MoSe2 (molybdenum diselenide), two-dimensional structure, both in-plane lattice constants changed by -1% by CHGNet 0.3.0 (machine-learned potential) (remark: without LO-TO splitting) => ω_max(Γ) 304 cm^-1
BaSrTi2O6 (BST50) [No. 99], +2.4% strain along the [100] axis, no transverse cell relaxation by rigid-ion Morse (force field) (remark: without LO-TO splitting) => ω_max(Γ) 686 cm^-1